Computed values

* trigonal SnMnBa$_2$O$_6$ in P$\bar{3}$m1, uniaxial strain ε = -1% along [0001]: DFT (PBE) largest on-site spin moment 2.754 Bohr magnetons, E(ε) − E(0) 1.134 meV atom⁻¹, uniaxial stress σ (positive in tension) -2.075 GPa
* PdCo2GeSi2 in P4mm, at 4 GPa: DFT (PBEsol) largest on-site spin moment 0.595 Bohr magnetons
* rhodochrosite (manganese(II) carbonate), +2% biaxial strain parallel to (10$\bar{1}$0), zero out-of-plane strain: DFT (PBE) largest on-site spin moment 4.840 Bohr magnetons; vs experiment: unstrained MnCO3 (calcite, R-3c): ordered moment 5 μB (for Mn)
* trigonal NiZn$_2$O$_3$ in P$\bar{3}$m1, (0001) in-plane biaxial strain of -3%: HSE06 hybrid DFT largest on-site spin moment 1.699 Bohr magnetons